Calculated properties

When the (110) Ta2AuAl surface (P4mm) (4.0-Å-thick slab) is calculated with HSE (remark: doubtful: it includes the strain energy of another functional's geometry), the surface energy is 2.0 J/m².
We ran GGA-PBEsol on the (11-20) IrB3 surface (P63/mmc) (4.4-Å-thick slab) and found that its surface energy is 2.3 J/m².